Computed values

K8NaLi3P4 (space group #44)
functional: DFT-LDA
remark: doubtful: it includes the strain energy of another functional's geometry
energy of mixing from K2NaP and K2LiP in the P63/mmc structure: 5.588 meV/atom